Calculated properties

Q: What does ωB97M-V/SMD//B3LYP-D4 with no outer waters give for aqueous [TiO(C2H4NO2)2(OH)]⁻ (distorted octahedral, singlet, ligand bound by 2 amine N and 2 carboxyl O; ligand, in any protonation state: glycinate)?
A: The smallest Ti–O_carboxyl WBI is 0.37, the highest WBI among the bonds from Ti to the ligand's carboxyl O atoms is 0.46, the lowest Ti–N(amino) Wiberg bond order is 0.17, the maximal Wiberg bond index from Ti to a ligand amine N atom is 0.35, the Wiberg index of the titanium–oxo bond is 1.83 and the Wiberg bond order of the Ti–hydroxide bond is 0.79.